| formula | case | theory | remark | result |
|---|---|---|---|---|
| the reaction SiH3OC(CH3)(CHC(CH3)(O))* → SiH2OC(CH3)(CHC(CH3)(O))* + H* on Co/Si-terminated CoSi2(110) | - | rev-vdW-DF2 | not checked against measurements; a lower, chelated state may have been missed | reaction energy (each species adsorbed separately) -1.00 eV |
| amorphous Al$_2$O$_3$ with 7.2 OH per 100 Å² of surface | reaction O-H* + MoCl5 → O-MoCl4* + HCl at a full inhibitor layer of acetylacetone (enol) (bound by Hacac + OH* → C5H7O2* + H2O; 3.6 per nm²), less one molecule per cell,, surface cell area 1.11 nm² | r2SCAN+rVV10 | not checked against measurements; a product has no bond to the surface, and might desorb; a surface atom is drawn up, over an unknown barrier; one patch of a glass that a learned potential made; the slab has a lower form | reaction energy (from the separated reactants to the adsorbed products) -1.96 eV; reaction energy (from the separated reactants to the separated products) -1.59 eV |
| HCOOH* → HCOO* + H* on Rh(111) precovered with 4.0 C/nm² | supercell area of 1.01 nm² | RPBE//rev-vdW-DF2 | not checked against measurements | reaction energy (each species adsorbed separately) -0.04 eV |
| amorphous Si$_3$N$_4$, surface groups: 4.3 NH$_2$/nm² + 4.3 NH/nm² | reaction N-H* + Ru(EtCp)2 → N-Ru(EtCp)* + EtCpH (Ru(EtCp)2 = bis(ethylcyclopentadienyl)ruthenium) at a full inhibitor layer of acetic acid (bound by AcOH + NH2* → C2H3O2* + NH3; 4.3 per nm²), less one molecule per cell,, surface cell area 1.16 nm² | ωB97M-V//r2SCAN+rVV10 | not checked against measurements; its edge-sharing tetrahedra may be unusually reactive; one patch of a glass that a learned potential made; the slab has a lower form | reaction energy (from the separated reactants to the adsorbed products) 1.36 eV |
| the reaction SiBrCl3* → SiBrCl2* + Cl* on Si-terminated TiSi(210) (axes b < c < a) | - | r2SCAN+rVV10//rev-vdW-DF2 | not checked against measurements | reaction energy (each species adsorbed separately) -1.63 eV |
| clean TiN(100) surface | reaction Ru(tmm)(CO)3 → Ru(tmm)(CO)2* + CO* (Ru(tmm)(CO)3 = tricarbonyl(trimethylenemethane)ruthenium) at a full inhibitor layer of 1-hexyne (bound by BuCCH → C6H9* + ½ H2; 5.6 per nm²), less one molecule per cell,, surface cell area 1.78 nm² | r2SCAN+rVV10 | not checked against measurements | reaction energy (from the separated reactants to the adsorbed products) -0.14 eV |
| Al(C$_2$H$_5$)I$_2$* dissociation to Al(C$_2$H$_5$)I* + I* on the Al$_3$Sc(111) surface exposing both Al and Sc | - | RPBE//rev-vdW-DF2 | this method puts whole depositions too far uphill | reaction energy (each species adsorbed separately) -0.20 eV |
| amorphous Ta$_2$O$_5$ with 4.7 OH per 100 Å² of surface | reaction O-H* + Ru(EtCp)(NC4H4) → O-Ru(EtCp)* + pyrrole (Ru(EtCp)(NC4H4) = (ethylcyclopentadienyl)(pyrrolyl)ruthenium), surface cell area 1.27 nm² | r2SCAN+rVV10 | not checked against measurements; one patch of a glass that a learned potential made; the slab has a lower form | reaction energy (from the separated reactants to the adsorbed products) -1.08 eV; reaction energy (from the separated reactants to the separated products) -0.05 eV; reaction energy (from the separated reactants to the separated products, with the surface annealed) -0.30 eV; desorption energy of the gaseous product 1.03 eV |
| clean (0001) surface of cobalt | reaction Hf(NMe2)4 → Hf(NMe2)3* + NMe2* (Hf(NMe2)4 = tetrakis(dimethylamido)hafnium) at a full inhibitor layer of 3-hexyne (bound by hexyne → C6H9* + ½ H2; 3.4 per nm²), less one molecule per cell,, surface cell area 1.47 nm² | rev-vdW-DF2//r2SCAN+rVV10 | not checked against measurements | reaction energy (from the separated reactants to the adsorbed products) 0.77 eV |
| the reaction Me-amd* + H2O* → HMe-amd* + OH* on Ru(10-11) | HMe-amd: N,N'-dimethylacetamidine, Me-amd: N,N'-dimethylacetamidinate | r2SCAN+rVV10//rev-vdW-DF2 | not checked against measurements | reaction energy (each species adsorbed separately) -0.41 eV |
| (2×1) Si(100) with Cl on every dimer atom, one each | etch step (*Ge)2SiCl2 → the surface without it + SiCl2(g) (SiCl2 leaving; once the site has reacted with 1 Cl2; Ge in place of two of the site's Si neighbours), 1.18 nm² supercell | r2SCAN+rVV10 | not checked against measurements; includes the strain of a crowded layer | reaction energy (to the adsorbed products, before desorption) 0.91 eV |
| NiAl(110) with a terrace Cl coverage of 4.3 nm⁻² | etch step *NiCl + *Cl → NiCl2(g) (the Ni is an adatom, and takes Cl from the terrace), 0.92 nm² supercell | rev-vdW-DF2//r2SCAN+rVV10 | not checked against measurements | reaction energy (to the adsorbed product in its lowest form found) -0.15 eV |
| the reaction SiFI* → SiF* + I* on Si-terminated NiSi2(111) | - | optB88-vdW//rev-vdW-DF2 | not checked against measurements | reaction energy (each species adsorbed separately) -0.12 eV |
| the reaction CH3C(CH2)NCCH* → CH3C(CH)NCCH* + H* on Co/Si-terminated CoSi(100) | - | RPBE//rev-vdW-DF2 | not checked against measurements | reaction energy (each species adsorbed separately) 0.11 eV |
| amorphous SiO$_2$ with 4.1 OH per 100 Å² of surface | reaction O-H* + HfCp(NMe2)3 → O-Hf(C5H5)(NMe2)2* + HNMe2 (HfCp(NMe2)3 = (cyclopentadienyl)tris(dimethylamido)hafnium) at a full inhibitor layer of trimethoxy(propyl)silane (bound by Si(nPr)(OMe)3 + H* → SiC5H13O2* + CH4O; 2.8 per nm²), less one molecule per cell,, surface cell area 1.45 nm² | r2SCAN+rVV10 | not checked against measurements; one patch of a glass that a learned potential made; the slab has a lower form | reaction energy (from the separated reactants to the separated products) -0.63 eV |
| dissociation of adsorbed cyclo[CCCH(O)CHCHCH] into cyclo[CCCCH(O)CHCH]* and H* on Mo(321) | - | optB88-vdW//rev-vdW-DF2 | not checked against measurements | reaction energy (each species adsorbed separately) 0.07 eV |
| the reaction BCl3* → BCl2* + Cl* on Cu(111) | - | optB88-vdW//rev-vdW-DF2 | not checked against measurements | reaction energy (each species adsorbed separately) -0.28 eV |
| conversion of MoOCl$_4$* and H* to MoOCl$_3$* and HCl* on the mixed Mo–N termination of β-Mo$_2$N(001) | - | optB88-vdW//rev-vdW-DF2 | this method puts whole depositions too far uphill | reaction energy (each species adsorbed separately) 0.99 eV |
| CH$_2$C* dissociation to CHC* + H* at the (111) surface of nickel | - | RPBE//rev-vdW-DF2 | not checked against measurements | reaction energy (each species adsorbed separately) 0.16 eV |
| non-crystalline SrTiO$_3$ | reaction Ti-O + H2O → Ti-OH + H-O of one molecule with one Ti-O bond, for one 1.8 Å Ti–O bond chosen for a low-energy transition state, attacked Ti bonded to 5 O, leaving O bonded to 1 Ti and 3 Sr at 94°, 105° and 156° to that bond | r2SCAN+rVV10 | this method missed its lab check on reaction energies; a learned potential made the glass; other bonds change too; the search is unsure in glasses with a metal; the molecule splits at another bond first; the attacked bond doesn't fully break | reaction energy (from the free gas and the empty glass, negative if favourable) -1.02 eV |
| the reaction Co(PF2)(PF3)* → Co(PF2)* + PF3* on Al/Co-terminated CoAl(110) | - | optB88-vdW//rev-vdW-DF2 | this method puts whole depositions too far uphill | reaction energy (each species adsorbed separately) -0.04 eV |
| HCOOH* + O* -> HCOO* + OH* on W (110) | - | optB88-vdW//rev-vdW-DF2 | not checked against measurements | reaction energy (each species adsorbed separately) 0.20 eV |
| TaBr$_2$* → TaBr* + Br* on the Al-terminated Al$_3$Ta(110) surface | - | optB88-vdW//rev-vdW-DF2 | this method puts whole depositions too far uphill | reaction energy (each species adsorbed separately) 0.41 eV |
| amorphous HfO$_2$ with 6.7 OH per 100 Å² of surface | reaction O-H* + MoO2Cl2 → O-MoO2Cl* + HCl at a full inhibitor layer of trimethoxy(propyl)silane (bound by Si(nPr)(OMe)3 + H* → SiC5H13O2* + CH4O; 2.5 per nm²), less one molecule per cell,, surface cell area 1.19 nm² | optB88-vdW//r2SCAN+rVV10 | not checked against measurements; one patch of a glass that a learned potential made | reaction energy (from the separated reactants to the adsorbed products) -1.21 eV |
| the reaction HCl* → Cl* + H* on Si-terminated tetragonal MoSi2(112) precovered with 8.1 Cl per nm² | 1.24 nm² cell | RPBE//rev-vdW-DF2 | not checked against measurements; the surface itself rearranges; the layer rearranges into a lower form than its reference; the layer has a lower arrangement that the search missed; may include a further rebuilding of the surface | reaction energy (each species adsorbed separately) 0.32 eV |
| otherwise clean InP(001)-2×4 with mixed dimers | reaction C2H5* → H* + C2H4(g) (β-hydride elimination; the group's β H atom goes to a surface P atom that is bonded to its site) at the two atoms of one dimer (In-C2H5 and bare P), 2.77 nm² cell | HSE06-D3(BJ)//r2SCAN+rVV10 | not checked against measurements | reaction energy (to the separated products) 0.69 eV; reaction energy (to the adsorbed products, before desorption) 0.63 eV; desorption energy of the gaseous product 0.06 eV |
| reaction Zr(CH3NCH2)(N(CH3)2)2(Cp)* → Zr(N(CH3)2)2(Cp)* + CH3NCH2* on Si-terminated ZrSi2(021) (axes c < a < b) | - | rev-vdW-DF2 | this method puts whole depositions too far uphill | reaction energy (each species adsorbed separately) -0.64 eV |
| reaction AlH(EtCp)* → AlH* + (EtCp)* on Al-terminated RuAl(100) | - | rev-vdW-DF2 | this method puts whole depositions too far uphill | reaction energy (each species adsorbed separately) -0.06 eV |
| the reaction Al(C2H5)Cl2* → Al(C2H5)Cl* + Cl* on Al-terminated γ-TiAl(110) | - | RPBE//rev-vdW-DF2 | this method puts whole depositions too far uphill | reaction energy (each species adsorbed separately) 0.17 eV |
| surface reaction SiN(CH$_3$)$_2$* + H* → HN(CH$_3$)$_2$* + Si* on the Si-terminated tetragonal WSi$_2$(112) surface | - | rev-vdW-DF2 | not checked against measurements | reaction energy (each species adsorbed separately) 0.04 eV |
| clean Si(001)-(2×1) under +3.0% biaxial strain | reaction P (second layer) + Si (top layer) → P (top layer) + Si (second layer) (direct exchange between the top two layers; the two bonded atoms swap places directly, with no adatom or vacancy to help), 2.51 nm² supercell | rev-vdW-DF2//r2SCAN+rVV10 | not checked against measurements; a bare dimer is flat rather than buckled in some state; on this stretched face a flat dimer may be lower | reaction energy -0.46 eV |
| amorphous LaAlO3 | reaction La-O + H2O → La-OH + H-O of one molecule with one La-O bond, at one 2.5 Å bond picked for a low transition state, with the attacked La bonded to 6 O, and the leaving O to 1 Al and 3 La at angles of 91°, 111° and 141° to the bond | rev-vdW-DF2 on r2SCAN+rVV10 geometries | the same calculation in r2SCAN+rVV10 missed its lab check on reaction energies; a learned potential made the glass; other bonds change too; the search is unsure in glasses with a metal; the attacked bond doesn't fully break | reaction energy (from the free gas and the empty glass, negative if favourable) -1.11 eV |